DFT results

| Formula | Symmetry | System | Functional | Remark | CBM effective mass [mₑ] |
|---|---|---|---|---|---|
| CaTiPb₂O₆ | F4̄3m | - | DFT-r2SCAN | - | 0.37 |
| Sr₄PBiS | I4mm | at 3 GPa | DFT-HSE06 | - | 0.14 |
| monoclinic aluminum orthoniobate | - | shear strain of +4.5% between the [100] and [010] directions | DFT-r2SCAN | doubtful | 1.38 |
| Zn4Sn3SiP8 | C2 | +2.4% biaxial strain in the (001) plane | DFT-r2SCAN | doubtful | 0.25 |
| GaAl₂B₂As₅ | R3m | - | N12 | - | 0.11 |
| scheelite-type yttrium vanadate | - | - | DFT-PBEsol | doubtful | 2.98 |
| Be₂Mg₃Se₂Te₃ | R3m | -1% (0001) biaxial strain | DFT-r2SCAN | - | 0.25 |
| PbHg₂SSe₂ | Cmc2₁ | - | DFT-PBEsol | doubtful | 0.85 |
| C₃H₂₀N₄O₁₀ | Fmm2 | at 2 GPa | PBEsol+D3 | doubtful | 0.66 |
| LaZnNb₂O₇Cl | P4/mmm | - | DFT-PBEsol | - | 0.49 |
| Na₂AgF₃ | P3̄m1 | - | DFT-PBEsol | - | 0.69 |
| BaGe₃Te₄ | Pm | +1.5% (100) biaxial strain | TASK | - | 0.39 |
| Sr₂As₂O₂S₃ | C2/m | - | DFT-PBEsol | doubtful | 0.38 |
| PbTiAs2O8 | C2/m | - | DFT-HSE06 | - | 1.22 |
| rhombohedral BiFeO3 | R3c | +2.25% shear strain between [1-100] and [0001] | DFT-PBEsol | doubtful | 4.63 |
| C6H6In2F2Se4 | P-1 | at 1 GPa | rVV10 | - | 0.71 |
| HfWO₅ | C2/m | +1% [001] uniaxial strain | DFT-PBEsol | doubtful | 1.36 |
| PbGe₂Cl₆ | C2/m | - | rev-vdW-DF2 | - | 0.52 |
| KPH | P1 | - | DFT-PBEsol | - | 0.48 |
| TiSi₄C₅ | R3m | -1% [11̄00] uniaxial strain | GFN1-xTB (tight binding) | - | 1.42 |
| C₆H₈S₄ | P1 | at 4 GPa | r2SCAN+D3(BJ) | - | 2.71 |
| CdSiN₂ | I4̄2d | -1.2% (001) biaxial strain | DFT-r2SCAN | - | 0.32 |
| BaPbTeO₆ | P312 | - | DFT-r2SCAN | - | 0.48 |
| Be₂CuScTe₄ | I4̄2m | in the Be₂CuGaTe₄ lattice | DFT-r2SCAN | - | 0.45 |